Simulation summary

Crystal & Symmetry & System & Functional & Result \\
\hline
calcite-type gallium borate & - & +1% equibiaxial strain in (10-10) & HSE06@PBE & calculated direct band gap 5.917 eV \\
Li2TaNbO6 & C2 & -1% biaxial strain in the (100) plane & DFT (PBEsol) & elastic strain energy 1.383 meV atom⁻¹; average in-plane stress (σxx + σyy)/2 (tensile > 0) -1.413 GPa \\
Ga2Al3As5 & R3m & - & DFT-LDA & volumetric mass density 4.424 g/cc; average distance from each atom to its closest neighbor 2.436 Å; unit cell dimension a 3.983 Å; cell length c 48.77 Å; mean bond length between the Ga site and its 4 nearest neighbours 2.435 Å \\
MgSnGe2Sb4 & Cm & ε_[010] = +1.5%, uniaxial & MACE-MPA-0 (machine-learned potential) & volume 27 Å³/atom \\
Sr2TiRuO6 & I4/m & +1% equibiaxial strain in (001) & DFT (PBE) & electronic DOS in a window of about ±0.2 eV centered on the Fermi energy 0.249 states/eV per atom; spin polarization near the Fermi level -79.82 %; largest atomic spin magnetic moment 1.373 μ_B; elastic strain energy 2.147 meV atom⁻¹; average in-plane stress (σxx + σyy)/2 (tensile > 0) 3.002 GPa \\
TiRuSi2 & Pmn2_1 & - & DFT (PBE) & electronic DOS in a window of about ±0.2 eV centered on the Fermi energy 0.614 states/eV per atom \\
Ni8GeSi7 & Pm & +3% equibiaxial strain in (100) & r2SCAN meta-GGA & electronic DOS in a window of about ±0.4 eV centered on the Fermi energy 0.315 states/eV per atom; elastic strain energy 13.30 meV atom⁻¹; average in-plane stress (σxx + σyy)/2 (tensile > 0) 5.461 GPa \\
MoSSe & Cm & -3.6% equibiaxial strain in (100) & PBE+D3(BJ) & first-shell Mo bond distance (max.) 2.511 Å; strain perpendicular to the (100) plane 1.462 % \\
Au3La & Fm-3m & - & PET-MAD-S 1.6 (machine-learned potential) & lowest zone-centre optic mode frequency (negative when imaginary) 63.94 1/cm \\
Ga2AlP3 & Cm & - & GFN1-xTB (tight binding) & relative energy E_rel (reference: Imm2 ordering) 2.696 meV atom⁻¹ \\
TiMoS3Se & P3m1 & ε_[11-20] = -0.5%, uniaxial & PBE+D3(BJ) & volume 18 Å³/atom \\
ZrRuSi2 & P4/mmm & - & PET-OMat-S (machine-learned potential) & bulk modulus B0 171 GPa \\